We ran MACE-MPA-0 (machine-learned potential) on Al2 As2 B1 Sb1 (Imm2) and found that its enthalpy of formation is -0.11 eV per atom. We ran DFT (PBEsol) on a Pb substitutional on Sc in ScGaZnO4 (scandium gallium zinc oxide) (R3m) (1 of 4 replaced) and found that its substitution energy E_sub is 7.32 eV. When an Al substitutional on Si (site 4 of 6) in Ge3 Si3 Sn2 (P1) (1 of 12 replaced) is calculated with DFT (PBE) (remark: doubtful: it includes the strain energy of another functional's geometry), the substitution energy E_sub is -0.06 eV. We ran PET-OMat-S (machine-learned potential) on a neutral B-on-Ru antisite (site 2 of 2) in OsRu3B8 (Amm2) (36-atom cell, from the pure elements) and found that its ΔE_f is 3.92 eV. When Cd4TeSe2S (P-42m) is calculated with SevenNet-l3i5 (machine-learned potential), the mean atomic volume is 30.4 A^3/atom. We ran HSE06@PBE on a neutral interstitial O atom in Ge3 Si5 (R3m) (supercell of 32 atoms) and found that its calculated largest gap near E_F is 1.050 eV and its calculated E_LUMO − E_HOMO is 1.050 eV. We ran DFT-LDA on the (0 0 1) face of strontium (Im-3m) (7.0 Å thick film) and found that its DOS near E_F (about ±0.2 eV) is 1.573 states/eV per atom. We ran DFT (PBEsol) on As3 Ga5 P2 (Cm) and found that its hole effective mass (harmonic mean over directions) is 0.129 m0, its polycrystalline shear modulus in the Voigt-Reuss-Hill approximation is 46.90 GPa and its E_Hill is 116.5 GPa.